| Formula | Space group | Case | Theory | Remark | Result |
|---|---|---|---|---|---|
| PbGeO₄ | - | (010)-oriented film, t_film ≈ 10 Å, surface ∥ parent {110}_tet, S replacing the outermost O | rev-vdW-DF2 | - | density of states within about 0.2 eV of the Fermi level 0.200 states/eV per atom |
| Zr₂InC MAX phase | P6₃/mmc, #194 | - | LDA | - | density of states within about 0.2 eV of the Fermi level 0.290 states/eV per atom |
| Cs | Fm-3m | (110) surface, 8.1 Å film | PBEsol | - | density of states within about 0.2 eV of the Fermi level 1.190 states/eV per atom |
| AgIn | P-6m2 | - | vdW-DF-cx | - | density of states within about 0.2 eV of the Fermi level 0.278 states/eV per atom; mean Fermi velocity 11.53 10⁵ m/s |
| intermetallic Ti₂Ag (110) | I4/mmm, #139 | thickness t = 16.1 Å | r²SCAN | - | density of states within about 0.2 eV of the Fermi level 1.095 states/eV per atom |
| intermetallic AlCu (110) | P4/mmm, #123 | thickness t = 15.8 Å | PBE | - | density of states within about 0.2 eV of the Fermi level 0.303 states/eV per atom |
| zirconium silicide (ZrSi₂) | Fddd, #70 | (110) surface plane, thickness t = 6.6 Å | r²SCAN | - | density of states within about 0.2 eV of the Fermi level 0.533 states/eV per atom |
| Si₄C (100) | I-4m2, #119 | thickness t = 5.3 Å | r²SCAN | - | density of states within about 0.2 eV of the Fermi level 0.401 states/eV per atom |
| HfNbN2 | P-3m1 | (11-20) surface, 4.5 Å film | PBE | - | density of states within about 0.2 eV of the Fermi level 0.695 states/eV per atom |
| intermetallic AgCuSn (001) | I4/mmm, #139 | thickness t = 6.4 Å | LDA | doubtful: the k-mesh, or the interpolation on it, may be too coarse | density of states within about 0.2 eV of the Fermi level 0.225 states/eV per atom |
| molybdenum cobalt boride (MoCo₂B₄) | Immm, #71 | (001) surface plane, thickness t = 18.5 Å | PBEsol | - | density of states within about 0.2 eV of the Fermi level 0.351 states/eV per atom |
| MnP-type CrP | Pnma | (010) surface, 6.0 Å film | PBEsol | doubtful | density of states within about 0.2 eV of the Fermi level 0.987 states/eV per atom |
| Ir2Co3 | Immm | (001) surface, 6.5 Å film | r²SCAN | - | density of states within about 0.2 eV of the Fermi level 1.207 states/eV per atom; spin polarisation near the Fermi level -40.31 %; largest spin moment on one atom 2.072 μB |
| AuAl | P21/m | - | PBE+D3(BJ) | - | density of states within about 0.2 eV of the Fermi level 0.234 states/eV per atom |
| titanium niobium oxide (TiNbO₄) | Cmmm, #65 | (010) surface plane, thickness t = 10.1 Å | r²SCAN | - | density of states within about 0.2 eV of the Fermi level 0.574 states/eV per atom |
| zirconium titanium carbide (Zr₂TiC₃) | Immm, #71 | (001) surface plane, thickness t = 19.5 Å | PBE | - | density of states within about 0.2 eV of the Fermi level 0.258 states/eV per atom |